The (100) surface of SmScSi (I4/mmm) (4.2 Å film) was studied in DFT-PBEsol, where its density of states within about 0.2 eV of the Fermi level equals 3.686 states/eV per atom, its spin polarisation near the Fermi level equals 87.75 % and its largest spin moment on one atom equals 5.704 μB. As substituting for Sn in K2TiSnO6 (P4mm) (1 in 4) was studied in DFT-r2SCAN (remark: doubtful), where its density of states within about 0.4 eV of the Fermi level equals 0.306 states/eV per atom, its spin polarisation near the Fermi level equals -78.88 %, its net spin moment of the cell equals 7 μB and its largest spin moment on one atom equals 0.515 μB. NaLiTiTeO6 (R3) was studied in DFT-HSE06, where its formation energy equals -2.08 eV/atom. Within optB88-vdW+U, lithium at the copper position in Ag1 Cu4 Gd1 (F-43m) (substitution level 1/16) is found to have a density of states within about 0.4 eV of the Fermi level of 0.444 states/eV per atom, a spin polarisation near the Fermi level of -5.24 %, a net spin moment of the cell of 29.15 μB and a largest spin moment on one atom of 6.921 μB. ordered In0.75Ga0.25As0.5Sb0.25P0.25 (C2) was studied in DFT-r2SCAN (remark: doubtful: the gap is so narrow that the bands may be inverted), where its hole mass (harmonic mean over directions) equals 0.065 m_e. Within DFT-HSE06, lithium at the magnesium position in Al3 Ca2 Mg1 Pt4 (P-4m2) (substitution level 1/4) is found to have a substitution energy of 0.24 eV. Within DFT-r2SCAN, the (10-11) surface of aluminum diboride (P6/mmm) (14.2 Å slab) is found to have a mean distance to the nearest neighbour of 1.905 Å, a distance between the film's outermost nuclei of 12.54 Å and a shortest distance between two atoms of 1.703 Å. Within DFT-PBEsol, Co2NiAl3 (P4/mmm) is found to have a volume of 11.4 Å³/atom. Within DFT-r2SCAN, the (100) surface of Pt3 Ti2 Zn1 (C2/m) (12.3 Å slab) is found to have a surface energy of 1.94 J/m2. Silicon at the molybdenum position in wolframite-type nickel molybdate (substitution level 1/4) was studied in DFT-r2SCAN (remark: not the ground state), where its lattice constant a equals 4.457 Å, its lattice constant b equals 5.496 Å, its lattice constant c equals 4.825 Å, its mean distance from the doped site to its 6 nearest neighbours equals 1.834 Å and its change in volume per atom equals -6.085 %. Within r2SCAN+SOC, the (100) surface of Au1 Hf1 Ta1 (P4/nmm) (8.6 Å slab) is found to have a work function of 3.82 eV. La substituting for Ba in BaN6 (P21/m) (1 in 4) was studied in DFT-PBEsol, where its substitution energy equals 1.20 eV. Within SOGGA, cadmium at the copper position in wurtzite-stannite CZGS (substitution level 1/8) is found to have a substitution energy of 0.85 eV. Within WC, the (111) surface of Sn1 Zr3 (Pm-3m) (15.3 Å slab) is found to have a work function of 4.15 eV. Within DFT-HSE06, Sb substituting for S (next to 5 Pb and 1 Sr) in SrPb3S4 (Cmmm) (1 in 16) (remark: doubtful) is found to have a net spin moment of the cell of 0.500 μB and a largest spin moment on one atom of 0.199 μB. The (110) surface of Ta2MnFe (P4/mmm) (6.4 Å film) was studied in DFT-HSE06, where its density of states within about 0.2 eV of the Fermi level equals 0.416 states/eV per atom, its spin polarisation near the Fermi level equals -18.23 % and its largest spin moment on one atom equals 3.605 μB. The (010) surface of F5 Rb2 Ti1 (Immm) (6.3 Å slab) was studied in HSEsol (remark: doubtful: this k-mesh is coarse for a metal), where its ionization energy equals 3.74 eV. The (100) surface of CoNiCu (P4/nmm) (4.9 Å film) was studied in PBEsol+DMFT, where its largest lasting moment of a d shell in the paramagnet equals 1.435 μB, its largest instantaneous moment of a d shell equals 1.804 μB and its mass enhancement of the quasiparticles equals 3.285. TaCrP (P-62m) was studied in rSCAN (remark: doubtful: it includes the strain energy of another functional's geometry), where its formation energy equals -0.65 eV/atom. A neutral thallium vacancy in C2 O6 Rb1 Tl1 (R-3) (40-atom supercell, referenced to the pure elements) was studied in DFT (LDA), where its formation energy equals 6.47 eV. Nb5MoN6 (P-31m) was studied in DFT-r2SCAN, where its density equals 8.353 g/cm³, its mean distance to the nearest neighbour equals 2.218 Å, its lattice constant a equals 5.043 Å, its lattice constant c equals 5.818 Å, its mean distance from Mo to its 6 nearest neighbours equals 2.213 Å and its mean distance from Nb to its 6 nearest neighbours equals 2.225 Å. Within DFT-r2SCAN, a neutral phosphorus vacancy (next to 3 Al and 1 Ga) in Al3 Ga2 In1 P6 (P3m1) (48 atoms per supercell) is found to have a mean outward shift of the defect site's first shell of neighbours of -0.103 Å and a largest shift of a host atom of 0.398 Å. Within DFT-PBEsol, cobalt at the tungsten position in strontium tungstate (C2/c) (substitution level 1/4) is found to have a net spin moment of the cell of 1 μB and a largest spin moment on one atom of 0.497 μB. Zinc at the aluminum position in Zr3AlC2 MAX phase (substitution level 1/6) was studied in DFT-r2SCAN, where its lattice constant a equals 3.337 Å, its lattice constant c equals 19.89 Å, its mean distance from the doped site to its 12 nearest neighbours equals 3.189 Å and its change in volume per atom equals -0.156 %.